DFT results

r²SCAN+rVV10 predicts that C₁₄H₂₈N₂O₄ (P-1, no. 2) has a mean atoms-in-molecules (AIM) charge on C of 0.28 e, a mean atoms-in-molecules (AIM) charge on H of 0.13 e, a mean atoms-in-molecules (AIM) charge on O of -1.28 e and a mean atoms-in-molecules (AIM) charge on N of -1.20 e. r²SCAN shifted to the HSE06 gap gives CsCmMo₂O₈ (Pccm, no. 49) a direct absorption edge (α = 1 μm⁻¹) of 4.95 eV, a calculated absorption onset energy minus bandgap of 0.01 eV, a direct absorption edge (α = 10 μm⁻¹) of 5.07 eV, an α at 589 nm (direct transitions only) of 0.00 per μm and a theoretical maximum power conversion efficiency of a 0.5 μm thick solar cell from direct absorption of 0.0 %. r²SCAN+U predicts that Mn3VO8 (Cmc21) has a net spin moment of 0.00 μB/atom. r²SCAN gives Mg2Pt3Sb (R-3m) an avg. Bader vol. (Mg) of 6.6 Å^3, an avg. Bader vol. (Pt) of 25.2 Å^3 and an avg. Bader vol. (Sb) of 20.0 Å^3.